DFT results

Co6GeSi in P4/mmm, dilute Nb solute; r²SCAN; ΔV_rel(Nb) 10.0 Å3